Calculated properties

| compound | method | remark | reaction threshold energy from thermochemistry at 0 K [eV] |
|---|---|---|---|
| gas-phase dissociative ionization e⁻ + Ge(CH2SiMe3)Cl3 → GeCl3⁺ + CH2SiMe3 + 2 e⁻ | ωB97M-V//ωB97X-D3(BJ) | not checked against measurements | 11.91 |
| gas-phase DEA reaction ZrCl4 + e⁻ → ZrCl3 + Cl⁻ | CCSD(T)//ωB97X-D3(BJ) | not checked against measurements | 1.36 |